First-principles data

[BLYP] GaBAs2 [P3m1], neutral arsenic vacancy (next to 1 B and 3 Ga), calculated in a cell of 36 atoms (remark: doubtful): net spin moment of the cell = 0.247 μB, largest spin moment on one atom = 0.112 μB
[MS1] Cs2PuCl6 [P-3m1], Se substituting for Cl, 1 in 18: net spin moment of the cell = 11 μB
[PBEsol] Pd9Ni2Te [P4/mmm], neutral antisite palladium on the nickel sublattice, calculated in a cell of 24 atoms (remark: doubtful): net spin moment of the cell = 4.366 μB
[r²SCAN+rVV10] Pb3Zr2TiO9 [Cm], bismuth substitutional on lead (7-fold site), 1 out of 9 (remark: doubtful: the moment doesn't fit the electron count, so bands are partly filled on this k-mesh): net spin moment of the cell = 0.864 μB, largest spin moment on one atom = 0.280 μB
[MS-PBEl] clausthalite (PbSe), zirconium substitutional on lead, 1 out of 16 (remark: doubtful: the moment doesn't fit the electron count, so bands are partly filled on this k-mesh): net spin moment of the cell = 0.997 μB, largest spin moment on one atom = 0.133 μB
[r2SCAN] chalcopyrite CuGaTe2 [I-42d], chromium substitutional on gallium, 1 out of 10: net spin moment of the cell = 3 μB, largest spin moment on one atom = 3.665 μB
[PBEsol] wurtzite ZnSe, manganese substitutional on zinc, 1 out of 18: net spin moment of the cell = 5 μB, largest spin moment on one atom = 4.185 μB
[r²SCAN+rVV10] Ba3Mn3Zn3Se8S [C2/m], two dopants in close proximity (remark: not the ground state): net spin moment of the cell = 30 μB, largest spin moment on one atom = 4.612 μB